PBEsol gives perovskite-structured BaSnO3 ((001)-oriented film under -3% biaxial strain, space group I4/mcm) (remark: not checked against measurements) a wavenumber of the lowest-lying optic mode at the Brillouin-zone centre (20-atom cell, no LO–TO splitting) of 91 cm^-1 and a max. optical phonon freq. at Γ (20-atom cell, no NAC) of 780 cm^-1.